Simulation summary

Within LAK on r²SCAN geometries, a Zn atom (bonded to 4 O; 3.01 Å from the defect) at interstitial H (charge -1; as H on metal; nearest metals Zn at 1.6 Å, Zn at 1.7 Å, In at 2.9 Å, In at 2.9 Å and Zn at 3.0 Å) in amorphous In-Ga-Zn oxide (In:Ga:Zn = 1:1:4) (remark: such values missed their lab check; a learned potential made the glass; usually not the lowest form at this charge) is found to have a ⁶⁷Zn quadrupolar coupling constant C_Q of 15.6 MHz.

A Si atom (bonded to 4 O) of intact adsorbed Si(OEt)4 on fluorinated monoclinic HfO2(-111), with 18.3 F per nm² (coverage 0.76 per nm²) was studied in HSE06 ΔSCF on r²SCAN+rVV10 geometries (remark: its lab check passed, but had no case like this; the surface is metastable, as it has a lower form; a bond of the surface opens), where its E$_B$(Si 2p3/2) (adsorbate-free surface E$_{vac}$ = 0, calibrated to one experimental line) equals 109.83 eV.